crystal	system	method	remark	result
Si(110), with one H on each top Si atom	etch step (*Si)(*SiH)SiCl2 + Cl2(g) → (*SiH)SiCl3 + *SiCl (Cl2 breaking the Si-Si back bond; once the site has reacted with 1 HCl), 1.25 nm² cell	HSE06-D3(BJ)//r2SCAN+rVV10	its k-points omit Γ, so the gap may be too wide	computed thin-slab energy gap before the reaction step, taking surface states into account 2.47 eV; E_HOMO (slab, before reaction, vs. vacuum) -5.81 eV; E_LUMO (slab, before reaction, vs. vacuum) -3.34 eV; computed thin-slab band gap including surface states at the transition state 1.51 eV; computed electronic band gap of the product-adsorbed thin slab, with surface states included 2.53 eV
(0001) face of beta-Si3N4 bearing 6.0 fluorine atoms and 6.0 NH groups per square nanometer	etch step (*N)2(*NH)SiF + HF(g) → (*N)2SiF2···*NH2 (HF adding across the Si-N back bond (to *NH)), in-plane cell area of 1.50 nm²	HSE06-D3(BJ)//r2SCAN+rVV10	one edge is a state of the slab's back	computed thin-slab energy gap before the reaction step, taking surface states into account 5.01 eV; E_HOMO (slab, before reaction, vs. vacuum) -6.91 eV; E_LUMO (slab, before reaction, vs. vacuum) -1.90 eV; computed thin-slab band gap including surface states at the transition state 4.98 eV; computed electronic band gap of the product-adsorbed thin slab, with surface states included 5.01 eV
a-SiO2 with 4.1 surface OH sites per nm²	etch step (*O)2SiF2 + H2S(g) → (*O)SiF2(SH) + *OH (H2S breaking the Si-O back bond; once the site has reacted with 1 HF), at the silicon atom that originally has 1.57 and 1.58 Å Si-F bonds and 1.60 and 1.61 Å Si-O bonds, losing the 1.61 Å bond, 1.45 nm² per cell	r2SCAN+rVV10	one patch of a glass that a learned potential made; one site of one small amorphous model; the surface is metastable, as it has a lower form	computed thin-slab energy gap before the reaction step, taking surface states into account 6.33 eV; computed thin-slab band gap including surface states at the transition state 5.42 eV; computed electronic band gap of the product-adsorbed thin slab, with surface states included 5.94 eV
(100)-oriented Si0.5Ge0.5 with every surface dimer passivated as Si–OH and Ge–H, on alternate sides of the dimer row	etch step (*Ge)(*GeH)(*Si)Si(OH) + H2O(g) + H2O(g) → (*Ge)(*Si)Si(OH)2 + *GeH2 + H2O(g) (H2O breaking the Si-Ge dimer bond, with a second H2O as the proton's relay), initial d(Si–O) = 1.66 Å, d(Si–Si) = 2.36 Å, d(Si–Ge) = 2.40 and 2.46 Å at the reacting Si, 2.46 Å bond cleaved, 1.22 nm² supercell	HSE06-D3(BJ)//r2SCAN+rVV10	its k-points omit Γ, so the gap may be too wide; one random arrangement of the alloy	computed thin-slab energy gap before the reaction step, taking surface states into account 1.89 eV; E_HOMO (slab, before reaction, vs. vacuum) -4.99 eV; E_LUMO (slab, before reaction, vs. vacuum) -3.10 eV; computed thin-slab band gap including surface states at the transition state 1.89 eV; computed Eg (thin slab with surface states, after the step, any gaseous product desorbed) 1.95 eV; highest occupied energy level of the slab relative to vacuum after the reaction step and removal of any gaseous product -5.04 eV
amorphous Si2N2O with NH2, OH and NH surface densities of 1.7, 3.4 and 3.4 nm⁻², respectively	etch step (*N)(*O)2SiF + HF(g) → (*O)2SiF2 + *NH (HF breaking the Si-N back bond, with a neighbouring group of the surface as the proton's relay), at the Si that starts bonded to F at 1.59, O at 1.62, O at 1.62 and N at 1.70 Å, whose 1.70 Å bond breaks, 1.18 nm² cell	r2SCAN+rVV10	one patch of a glass that a learned potential made; one site of one small amorphous model; the surface is metastable, as it has a lower form	computed thin-slab energy gap before the reaction step, taking surface states into account 4.48 eV
dimerized Ge(100)-(2×1) with one terminal Ge-Br bond per dimer atom	etch step (*Ge)2GeBr2 + HBr(g) → (*Ge)GeBr3 + *GeH (HBr breaking the Ge-Ge back bond; once the site has reacted with 1 Br2), in-plane cell area of 1.28 nm²	r2SCAN+rVV10	includes the strain of a crowded layer; its k-points omit Γ, so the gap may be too wide; one ligand starts as a bridge to another atom; other bonds change too	computed thin-slab band gap including surface states at the transition state 0.96 eV
4H-SiC(0001), with one OH on each top Si atom	etch step (*C)3Si(OH) + HCl(g) → (*C)3SiCl + H2O(g) (HCl replacing OH), 0.98 nm² cell	r2SCAN+rVV10	on the hexagonally stacked one of this polytype's two terraces; the saddle may be that of another motion	computed thin-slab band gap including surface states at the transition state 2.31 eV